Computed values

crystal  space group  system  functional  result
TlInF2  Imma  -  r2SCAN+rVV10  volumetric mass density 7.546 g/cm^3; average distance from each atom to its closest neighbor 2.361 Å; a 4.983 Å; cell length b 5.029 Å; cell length c 12.55 Å; Tl–neighbour distance averaged over the 5 closest atoms 2.654 Å
KAlGeO4  I-4  using the KAlSiO4 cell parameters  r2SCAN meta-GGA  lowest optical phonon frequency at Γ (imaginary shown as negative) 104.7 cm⁻¹; average ε∞ 2.458; orientationally averaged refractive index in the long-wavelength limit 1.568; refractive index difference ne − no -0.008